Relaxed structures from a DFT study of interstitial He at the Si core of the 90° Shockley partial in SiC (F-43m)

They can include metastable forms and reference structures, such as a clean host or a free molecule. Learned potentials proposed many of the starting structures, and made any amorphous part.

The defect in the dipole's cell (C288HeSi288, charge +3, net moment 1 μB), relaxed in r2SCAN:
577
Lattice="15.0888 -15.1411 0.0158 16.9147 15.1411 -0.0209 0 0 12.3218" pbc="T T T"
C 15.711 -12.927 0.015
Si 17.451 -12.279 0.02
C 12.055 -10.42 0.014
C 17.393 -10.395 0.012
Si 13.834 -9.783 0.012
Si 19.139 -9.731 0.008
C 8.444 -7.89 0.022
C 13.824 -7.886 0.006
Si 10.242 -7.259 0.009
C 20.926 -5.374 0.003
Si 22.7 -4.78 0.019
Si 6.605 -4.708 0.021
C 22.753 -2.898 0.02
C 27.848 -2.916 0.008
C 6.54 -2.801 0.022
Si 2.877 -2.2 0.022
C 2.632 -0.309 0.043
Si 0.813 0.323 0.01
Si 6.047 0.386 0.048
C 27.269 2.155 0.007
C 5.872 2.266 -0.003
Si 29.044 2.824 -0.003
C 18.149 4.734 -0.003
C 23.547 4.679 0.03
C 12.857 4.762 -0.002
Si 25.351 5.32 0.008
Si 14.629 5.382 -0.003
Si 19.95 5.354 0.003
C 9.339 7.247 -0.006
C 14.633 7.254 0.002
C 19.967 7.253 0.003
Si 11.104 7.86 0.016
Si 16.401 7.889 -0.001
Si 21.757 7.882 0.01
C 11.083 9.717 0.045
C 16.365 9.775 -0.003
C 21.736 9.79 0.002
Si 12.829 10.358 0.004
Si 18.129 10.408 -0.004
C 18.037 12.299 -0.009
Si 14.473 12.907 -0.015
Si 10.97 0.508 0.068
Si 23.544 2.752 0.065
Si 24.525 -2.322 0.168
C 25.058 -0.5 0.606
C 26.592 -0.494 1.317
Si 8.743 0.528 1.254
C 20.028 -10.36 1.536
C 16.49 -7.883 1.545
C 21.774 -7.872 1.537
Si 12.931 -7.265 1.547
Si 23.544 -7.282 1.547
Si 18.258 -7.244 1.543
C 12.969 -5.36 1.543
C 18.29 -5.364 1.539
Si 9.369 -4.688 1.517
Si 14.775 -4.737 1.54
Si 20.066 -4.747 1.542
C 20.147 -2.865 1.534
C 14.88 -2.84 1.535
C 9.415 -2.746 1.463
Si 21.924 -2.269 1.549
Si 11.325 -2.182 1.512
Si 16.701 -2.206 1.53
C 22.168 -0.38 1.484
C 11.706 -0.301 1.547
C 16.932 -0.318 1.512
Si 13.499 0.343 1.526
Si 18.764 0.314 1.489
Si 30.177 0.311 1.516
C 3.262 2.232 1.542
C 13.636 2.223 1.528
C 18.955 2.201 1.522
C 8.438 2.326 1.48
Si 20.795 2.805 1.53
Si 4.972 2.919 1.528
Si 15.428 2.858 1.53
Si 10.197 2.958 1.526
C 15.49 4.738 1.536
C 20.844 4.709 1.541
C 26.243 4.661 1.542
C 10.214 4.795 1.533
Si 6.687 5.421 1.51
Si 11.988 5.39 1.539
Si 17.276 5.372 1.536
C 17.29 7.261 1.539
Si 13.749 7.878 1.544
Si 19.073 7.891 1.541
C 13.716 9.75 1.547
C 19.046 9.789 1.539
Si 15.465 10.397 1.537
Si 20.824 10.427 1.541
C 15.376 12.281 1.527
Si 17.114 12.929 1.53
C 16.902 14.821 1.527
C 13.056 -12.938 1.551
Si 14.813 -12.296 1.556
C 14.738 -10.407 1.552
Si 11.131 -9.815 1.555
Si 16.501 -9.768 1.551
C 11.132 -7.896 1.55
Si 7.545 -7.245 1.564
C 23.542 -5.441 1.555
C 7.553 -5.304 1.555
Si 25.293 -4.833 1.623
C 3.837 -2.811 1.565
Si 26.967 -2.328 1.555
Si 5.618 -2.152 1.582
C 5.36 -0.257 1.633
Si 3.481 0.351 1.575
Si 26.269 2.721 1.554
Si 22.654 5.323 1.569
C 11.987 7.244 1.552
C 22.667 7.25 1.552
C 25.264 -2.993 1.714
C 24.382 2.105 1.656
Si 23.919 0.232 1.867
C 9.112 -0.281 2.916
Si 8.599 -2.128 3.032
C 19.54 -0.333 3.05
C 29.283 -0.338 3.014
Si 21.34 0.27 3.015
Si 27.403 0.263 2.964
Si 7.561 2.982 3.026
C 7.575 4.819 3.043
C 15.719 -12.926 3.096
Si 17.459 -12.28 3.099
C 12.051 -10.427 3.092
C 17.395 -10.399 3.091
Si 13.832 -9.787 3.09
Si 19.142 -9.747 3.083
C 8.443 -7.89 3.101
C 13.824 -7.89 3.087
C 19.13 -7.881 3.083
Si 15.606 -7.258 3.085
Si 20.892 -7.262 3.079
Si 10.238 -7.25 3.087
C 15.645 -5.366 3.08
C 20.902 -5.41 3.082
C 10.262 -5.317 3.073
Si 22.669 -4.839 3.088
Si 6.656 -4.653 3.101
Si 12.085 -4.724 3.079
Si 17.432 -4.733 3.079
C 22.675 -3.016 3.085
C 27.851 -2.903 3.102
C 12.168 -2.815 3.075
C 17.532 -2.845 3.073
C 6.661 -2.669 3.104
Si 2.877 -2.2 3.098
Si 14.029 -2.207 3.073
Si 19.326 -2.221 3.072
C 2.652 -0.305 3.106
C 14.283 -0.315 3.074
Si 0.829 0.325 3.081
Si 16.112 0.328 3.063
Si 10.873 0.361 3.059
C 11.013 2.24 3.053
C 16.276 2.213 3.068
C 21.654 2.157 3.093
C 27.244 2.16 3.067
C 5.823 2.357 3.079
Si 18.088 2.845 3.066
Si 29.032 2.814 3.064
Si 12.792 2.869 3.063
C 12.843 4.738 3.076
C 18.155 4.736 3.074
C 23.544 4.679 3.13
Si 25.351 5.318 3.09
Si 9.338 5.416 3.068
Si 14.621 5.371 3.075
Si 19.957 5.358 3.081
C 14.629 7.247 3.081
C 9.338 7.259 3.079
C 19.977 7.265 3.081
Si 11.108 7.856 3.098
Si 16.399 7.886 3.079
Si 21.772 7.9 3.088
C 11.092 9.702 3.127
C 16.364 9.772 3.077
C 21.768 9.83 3.081
Si 12.829 10.362 3.093
Si 18.129 10.407 3.077
C 18.037 12.299 3.071
Si 14.467 12.916 3.058
Si 6.027 0.515 3.223
Si 23.533 2.754 3.186
Si 24.357 -2.345 3.265
C 23.843 -0.512 3.73
Si 8.142 0.547 4.251
C 22.302 -0.5 4.401
C 26.736 -0.382 4.549
C 8.429 2.348 4.549
C 13.041 -12.941 4.626
Si 14.806 -12.301 4.633
C 14.735 -10.411 4.632
C 20.028 -10.352 4.634
Si 11.149 -9.791 4.633
Si 16.499 -9.771 4.63
C 11.141 -7.88 4.627
C 16.488 -7.886 4.626
C 21.777 -7.871 4.621
Si 12.935 -7.258 4.625
Si 23.546 -7.273 4.634
Si 7.544 -7.244 4.642
Si 18.255 -7.249 4.622
C 12.971 -5.356 4.619
C 18.286 -5.372 4.62
C 23.545 -5.425 4.642
C 7.556 -5.303 4.64
Si 20.06 -4.761 4.619
Si 9.373 -4.694 4.624
Si 14.776 -4.736 4.619
C 20.134 -2.889 4.616
C 3.827 -2.823 4.634
C 9.427 -2.755 4.614
C 14.879 -2.84 4.613
Si 21.907 -2.326 4.608
Si 26.961 -2.272 4.632
Si 5.598 -2.154 4.644
Si 11.311 -2.195 4.628
Si 16.699 -2.206 4.612
C 11.607 -0.297 4.624
C 16.922 -0.317 4.608
Si 13.485 0.346 4.609
Si 18.74 0.318 4.595
Si 30.153 0.308 4.574
C 3.259 2.234 4.632
C 13.626 2.222 4.608
C 18.941 2.206 4.611
Si 20.775 2.82 4.618
Si 26.339 2.802 4.639
Si 4.966 2.933 4.621
Si 10.177 2.927 4.569
Si 15.429 2.856 4.607
C 15.488 4.736 4.615
C 20.837 4.72 4.626
C 26.279 4.707 4.625
C 10.213 4.774 4.603
Si 6.691 5.421 4.595
Si 11.981 5.383 4.614
Si 17.277 5.37 4.615
C 11.986 7.238 4.634
C 17.29 7.258 4.619
C 22.665 7.258 4.633
Si 13.749 7.872 4.623
Si 19.073 7.888 4.621
C 13.718 9.742 4.626
C 19.044 9.784 4.617
Si 15.464 10.397 4.616
Si 20.822 10.421 4.619
C 15.374 12.286 4.604
Si 17.112 12.931 4.606
C 16.896 14.823 4.59
Si 25.302 -4.821 4.681
C 25.279 -2.973 4.738
C 5.225 -0.276 4.711
Si 3.432 0.347 4.664
C 24.556 2.14 4.741
Si 22.647 5.336 4.65
Si 24.989 0.258 4.953
C 8.132 -0.251 5.991
Si 21.513 0.261 6.043
Si 8.398 -2.176 6.099
Si 19.337 -2.219 6.147
C 19.625 -0.337 6.096
C 29.366 -0.341 6.13
Si 16.095 0.327 6.144
Si 27.568 0.261 6.083
Si 11.075 0.504 6.144
C 21.686 2.158 6.135
C 11.015 2.308 6.138
Si 18.081 2.846 6.149
Si 12.823 2.902 6.146
Si 7.577 2.966 6.097
C 7.576 4.803 6.133
Si 9.341 5.401 6.142
C 18.035 12.298 6.149
Si 14.473 12.907 6.145
C 15.711 -12.926 6.175
Si 17.451 -12.276 6.179
C 12.055 -10.419 6.175
C 17.394 -10.393 6.172
Si 13.834 -9.782 6.173
Si 19.139 -9.73 6.166
C 8.443 -7.887 6.182
C 13.823 -7.885 6.168
C 19.135 -7.863 6.163
Si 10.241 -7.258 6.169
Si 15.606 -7.256 6.166
Si 20.903 -7.243 6.161
C 15.644 -5.363 6.161
C 20.927 -5.375 6.164
C 10.273 -5.338 6.157
Si 22.7 -4.78 6.18
Si 6.615 -4.694 6.18
Si 12.091 -4.734 6.16
Si 17.432 -4.733 6.159
C 22.753 -2.898 6.181
C 27.848 -2.917 6.168
C 6.562 -2.769 6.181
C 12.189 -2.828 6.154
C 17.535 -2.843 6.154
Si 2.873 -2.199 6.176
Si 14.034 -2.21 6.154
C 2.627 -0.307 6.198
C 14.272 -0.316 6.15
Si 0.809 0.324 6.168
Si 6.014 0.434 6.208
C 16.267 2.212 6.15
C 27.269 2.155 6.168
C 5.869 2.287 6.16
Si 23.544 2.753 6.225
Si 29.043 2.825 6.158
C 18.149 4.735 6.158
C 23.547 4.679 6.191
C 12.847 4.755 6.157
Si 25.351 5.322 6.168
Si 14.627 5.378 6.156
Si 19.951 5.356 6.164
C 9.34 7.245 6.155
C 14.63 7.251 6.163
C 19.969 7.257 6.164
Si 11.105 7.859 6.176
Si 16.4 7.887 6.159
Si 21.76 7.886 6.171
C 11.082 9.716 6.205
C 16.364 9.773 6.157
C 21.743 9.8 6.163
Si 12.829 10.358 6.164
Si 18.128 10.406 6.156
Si 24.525 -2.321 6.329
C 25.058 -0.5 6.767
C 26.592 -0.494 7.478
C 9.412 -2.759 7.638
C 22.168 -0.381 7.646
Si 8.603 0.564 7.552
C 13.055 -12.938 7.711
Si 14.812 -12.296 7.716
C 14.739 -10.407 7.713
C 20.027 -10.354 7.698
Si 11.13 -9.814 7.716
Si 16.501 -9.768 7.712
C 11.131 -7.894 7.711
C 16.49 -7.883 7.706
C 21.774 -7.873 7.698
Si 12.929 -7.264 7.709
Si 23.545 -7.283 7.708
Si 7.543 -7.246 7.725
Si 18.258 -7.244 7.704
C 12.966 -5.357 7.706
C 18.291 -5.365 7.7
C 23.543 -5.442 7.716
C 7.549 -5.305 7.719
Si 9.366 -4.697 7.683
Si 14.774 -4.737 7.702
Si 20.066 -4.748 7.703
C 20.148 -2.866 7.695
C 3.815 -2.821 7.724
C 14.875 -2.839 7.698
Si 21.925 -2.269 7.71
Si 26.967 -2.329 7.715
Si 5.577 -2.18 7.746
Si 11.304 -2.196 7.673
Si 16.698 -2.208 7.692
C 11.609 -0.289 7.685
C 16.925 -0.319 7.676
Si 18.761 0.313 7.652
Si 30.175 0.31 7.676
Si 3.46 0.356 7.73
Si 13.482 0.355 7.684
C 3.258 2.236 7.702
C 13.623 2.226 7.688
C 18.953 2.2 7.683
C 8.425 2.343 7.656
Si 26.269 2.721 7.714
Si 20.794 2.804 7.691
Si 4.964 2.931 7.696
Si 10.201 2.948 7.702
Si 15.426 2.859 7.691
C 15.486 4.737 7.696
C 20.843 4.708 7.702
C 26.243 4.661 7.702
C 10.21 4.783 7.692
Si 22.653 5.322 7.729
Si 6.687 5.422 7.672
Si 11.985 5.386 7.702
Si 17.274 5.371 7.697
C 11.985 7.24 7.713
C 22.666 7.248 7.713
C 17.288 7.258 7.7
Si 13.747 7.875 7.705
Si 19.07 7.887 7.702
C 13.714 9.748 7.708
C 19.041 9.784 7.699
Si 15.464 10.395 7.698
Si 20.818 10.417 7.703
C 15.375 12.28 7.687
Si 17.111 12.929 7.689
C 16.898 14.821 7.686
Si 25.293 -4.833 7.783
C 5.332 -0.254 7.781
C 24.382 2.105 7.817
C 25.264 -2.994 7.874
He 7.364 -1.113 7.874
Si 23.92 0.232 8.028
C 9.113 -0.287 9.13
Si 27.403 0.263 9.125
Si 19.14 -9.746 9.249
C 13.823 -7.89 9.248
C 19.13 -7.881 9.245
Si 15.606 -7.258 9.246
Si 20.891 -7.262 9.241
C 15.645 -5.366 9.241
C 20.903 -5.411 9.243
C 10.259 -5.318 9.24
Si 22.67 -4.84 9.249
Si 12.081 -4.72 9.243
Si 17.432 -4.734 9.24
C 22.676 -3.017 9.246
C 12.156 -2.804 9.239
C 17.532 -2.846 9.233
Si 8.613 -2.17 9.24
Si 14.018 -2.207 9.235
Si 19.326 -2.222 9.232
C 14.244 -0.313 9.235
C 19.54 -0.334 9.21
C 29.284 -0.338 9.176
Si 0.823 0.325 9.241
Si 16.096 0.329 9.223
Si 21.339 0.27 9.175
C 11.01 2.242 9.225
C 16.27 2.212 9.227
C 27.245 2.16 9.227
C 5.814 2.364 9.243
Si 18.085 2.843 9.227
Si 29.032 2.814 9.225
Si 12.791 2.87 9.235
Si 7.551 2.991 9.218
C 12.841 4.738 9.239
C 18.152 4.734 9.235
C 7.573 4.821 9.211
Si 9.338 5.413 9.233
Si 14.619 5.37 9.238
Si 19.955 5.355 9.242
C 14.627 7.245 9.243
C 9.338 7.256 9.238
C 19.973 7.26 9.242
Si 16.397 7.884 9.24
Si 21.768 7.893 9.25
C 16.361 9.77 9.238
C 21.759 9.819 9.243
Si 18.125 10.404 9.238
C 18.03 12.296 9.231
Si 14.467 12.916 9.219
C 15.717 -12.927 9.256
Si 17.456 -12.279 9.262
C 12.051 -10.427 9.253
C 17.394 -10.399 9.253
Si 13.832 -9.787 9.251
C 8.442 -7.891 9.262
Si 10.237 -7.251 9.25
Si 6.645 -4.667 9.271
C 27.851 -2.903 9.263
C 6.635 -2.707 9.287
Si 2.865 -2.202 9.263
C 2.642 -0.307 9.262
Si 10.859 0.371 9.26
C 21.654 2.156 9.254
Si 23.532 2.753 9.346
C 23.544 4.678 9.291
Si 25.351 5.317 9.25
Si 11.108 7.854 9.26
C 11.092 9.701 9.287
Si 12.829 10.361 9.254
Si 24.358 -2.345 9.426
Si 5.983 0.523 9.387
C 23.843 -0.513 9.891
Si 8.106 0.528 10.448
C 22.302 -0.5 10.562
C 26.736 -0.382 10.71
Si 30.154 0.308 10.736
C 8.428 2.331 10.723
C 13.04 -12.941 10.787
Si 14.805 -12.301 10.794
C 14.734 -10.411 10.793
C 20.026 -10.354 10.798
Si 11.149 -9.792 10.794
Si 16.498 -9.771 10.792
C 11.141 -7.882 10.789
C 16.488 -7.886 10.787
C 21.776 -7.87 10.783
Si 7.544 -7.25 10.805
Si 12.935 -7.258 10.786
Si 23.546 -7.274 10.796
Si 18.255 -7.249 10.784
C 12.971 -5.354 10.778
C 18.286 -5.372 10.781
C 23.545 -5.425 10.802
C 7.553 -5.314 10.805
Si 20.06 -4.761 10.78
Si 25.302 -4.821 10.842
Si 9.369 -4.699 10.796
Si 14.776 -4.735 10.778
C 20.134 -2.889 10.776
C 3.813 -2.831 10.796
C 9.422 -2.758 10.809
C 14.878 -2.839 10.771
Si 21.907 -2.326 10.768
Si 26.962 -2.272 10.793
Si 5.581 -2.17 10.809
Si 11.305 -2.18 10.807
Si 16.696 -2.206 10.771
C 11.581 -0.282 10.827
C 16.916 -0.318 10.763
Si 3.424 0.343 10.823
Si 13.451 0.346 10.791
Si 18.737 0.318 10.752
C 3.255 2.232 10.792
C 13.627 2.222 10.772
C 18.939 2.205 10.771
Si 20.774 2.818 10.778
Si 26.339 2.801 10.8
Si 4.964 2.928 10.796
Si 10.183 2.924 10.755
Si 15.425 2.854 10.771
C 15.487 4.736 10.776
C 20.835 4.718 10.787
C 26.279 4.706 10.786
C 10.21 4.774 10.766
Si 22.646 5.333 10.811
Si 6.688 5.422 10.764
Si 11.982 5.382 10.781
Si 17.275 5.368 10.777
C 11.985 7.238 10.795
C 17.288 7.256 10.779
C 22.663 7.253 10.795
Si 13.748 7.872 10.785
Si 19.07 7.884 10.782
C 13.718 9.742 10.787
C 19.039 9.779 10.778
Si 15.464 10.397 10.777
Si 20.815 10.414 10.782
C 15.373 12.286 10.766
Si 17.111 12.93 10.769
C 16.897 14.823 10.753
C 25.279 -2.973 10.899
C 5.199 -0.287 10.867
C 24.556 2.139 10.902
Si 24.989 0.257 11.114
C 7.89 -0.287 12.158
Si 21.513 0.261 12.203
Si 27.569 0.261 12.245
C 19.135 -7.863 12.325
Si 15.606 -7.256 12.326
Si 20.902 -7.242 12.323
C 15.644 -5.363 12.321
C 10.276 -5.341 12.321
Si 12.093 -4.733 12.321
Si 17.432 -4.732 12.319
C 12.196 -2.831 12.315
C 17.534 -2.842 12.312
Si 8.338 -2.17 12.28
Si 14.037 -2.207 12.314
Si 19.337 -2.218 12.307
C 14.283 -0.317 12.307
C 19.625 -0.336 12.254
C 29.367 -0.341 12.292
Si 16.095 0.326 12.302
C 16.27 2.212 12.311
C 21.686 2.157 12.295
C 11.046 2.335 12.306
Si 18.081 2.846 12.31
Si 12.825 2.906 12.311
Si 7.575 2.957 12.274
C 7.575 4.8 12.294
Si 9.339 5.402 12.306
